Calculated properties

Task: estimate the transition-state theory with Eckart tunneling on r2SCAN-D4//ωB97X-D3(BJ) result for the gas-phase insertion reaction of SiHCl with RhH(CO)4 giving Rh(SiH2Cl)(CO)4 (remark: the same calculation in ωB97M-V missed its lab check on rates; may be far slower at low pressure).
Answer: log10 k at 100 °C (high-pressure limit, k in cm³ molecule⁻¹ s⁻¹) -9.5, log10 k at 200 °C (high-pressure limit, k in cm³ molecule⁻¹ s⁻¹) -9.5, log10 k at 300 °C (high-pressure limit, k in cm³ molecule⁻¹ s⁻¹) -9.9 and log10 k at 400 °C (high-pressure limit, k in cm³ molecule⁻¹ s⁻¹) -10.4

Task: estimate the transition-state theory with Eckart tunneling on ωB97M-V//ωB97X-D3(BJ) result for the gas-phase protolysis MoO2I2 + CH3CH(CH3)OH → MoO2(CH3CH(CH3)O)I + HI (remark: this method missed its lab check on rates).
Answer: log10 k at 100 °C (high-pressure limit, k in cm³ molecule⁻¹ s⁻¹) -19.9, log10 k at 200 °C (high-pressure limit, k in cm³ molecule⁻¹ s⁻¹) -19.0, log10 k at 300 °C (high-pressure limit, k in cm³ molecule⁻¹ s⁻¹) -18.4 and log10 k at 400 °C (high-pressure limit, k in cm³ molecule⁻¹ s⁻¹) -18.0